Crystal & Symmetry & Method & Self-consistent r2SCAN magnetocrystalline anisotropy constant K [MJ/m³] & Magnetocrystalline anisotropy energy per magnetic site in r2SCAN with self-consistent spin-orbit coupling [meV] \\
\hline
tetragonal WFe6Si & P4/mmm & r2SCAN with spin-orbit coupling, self-consistent & 3.18 & 0.310 \\